DFT results

1T-HfS2 (P-3m1) / LDA / theoretical band gap 0.85 eV [experiment: band gap 1.96 eV]
Ga2AlB2As5 (P1) / HSE06 / theoretical band gap 1.18 eV
SrH₂S₂ (P3̄m1) / r²SCAN+rVV10 / theoretical band gap 3.78 eV
V₂LiNaSe₃S (C2/m) / GW (G0W0@HSE06) / theoretical band gap 0.91 eV
GaIn₃PAs₃ (P3m1), -0.75% isotropic strain within the (0001) plane / PBE0 / theoretical band gap 1.24 eV
HfSiGe₂O₈ (C2/m) / HSEsol / theoretical band gap 4.26 eV
CsGeBiI₆ (P312) / AM05 / theoretical band gap 2.42 eV
cadmium mercury zinc sulfide (Cd₄HgZnS₆) (P3m1), at the lattice parameters of Cd₄HgZnSe₆ / AM05 / theoretical band gap 0.48 eV
SnZnSCl₂ (Cmcm) / TM / theoretical band gap 2.29 eV
YZn4Ga2 (Cmmm), at 5 GPa / PBEsol / theoretical band gap 0.00 eV
CdCu₂GeS₂Te₂ (Fmm2), -0.75% [001] uniaxial strain / HSE06 / theoretical band gap 0.87 eV
Lu-Fe-Ga compound LuFeGa₅ (P4/mmm) / HSE06 / theoretical band gap 0.00 eV
Al₂In₃N₂P₃ (R3m), -2% isotropic strain within the (0001) plane / HSE06 / theoretical band gap 0.00 eV
barium iron niobate (Ba₂FeNbO₆) (P4/mmm), P4/mmm ordering, 67% unlike pairs / mBEEF / theoretical band gap 0.28 eV
GaBN₂ (Aem2) / GW (G0W0@PBE) / theoretical band gap 3.88 eV
H₄FeO₂Br₂ (C2/m), moments alternating up-down-up-down / HSE06 (remark: doubtful: the run may have ended in a false, metastable or unconverged electronic or spin state) / theoretical band gap 3.29 eV
Na2AuGaF6 (C2/m), +1% biaxial strain in the (100) plane / WC / theoretical band gap 2.89 eV
Ti4VSn3 (I4/mmm) / PBEsol+SOC / theoretical band gap 0.00 eV
LuScC3N6 (R3) / HSE06 / theoretical band gap 4.57 eV
Pt₂SnS₃Se₃ (P3m1) / HSE06+D3 / theoretical band gap 1.18 eV
Fe-Co-Pt compound Fe₃Co₃Pt₄ (P3m1) / PBEsol / theoretical band gap 0.00 eV
CsCr5Se8 (C2/m) / HSE06 / theoretical band gap 0.88 eV
Ag₆SeO₆ (R3̄) / HSE06 (remark: doubtful: it relaxed to a cell whose proportions differ from the given one's by over 8%) / theoretical band gap 0.93 eV
Fe5In (Cmmm) / HSE06 / theoretical band gap 0.00 eV
U-Pt-In compound UPt₂In (I4/mmm) / PBEsol / theoretical band gap 0.00 eV
CClN (P4/nmm) / DSH / theoretical band gap 10.27 eV
niobium molybdenum manganese silicide (NbMo₂Mn₆Si₃) (C2/m) / HISS / theoretical band gap 0.00 eV
MnC₁₈N₅H₁₆O₄ (P1̄), +4.5% [001] uniaxial strain / GW (G0W0@r²SCAN) / theoretical band gap 3.41 eV
Ta-Mo-Ni-Ga compound TaMoNiGa₅ (Pmm2) / PBEsol / theoretical band gap 0.00 eV
C6H18Cr2N12 (R-3), +1.6% uniaxial strain along [1-100] / HSE06 / theoretical band gap 4.69 eV
C10H4Br2N4S4 (P21/c), at 3 GPa / r²SCAN+rVV10 / theoretical band gap 1.33 eV
copper mercury aluminum telluride (CuHg₂AlTe₄) (Pmn2₁), -1% [100] uniaxial strain / GW (G0W0@HSE06) / theoretical band gap 0.90 eV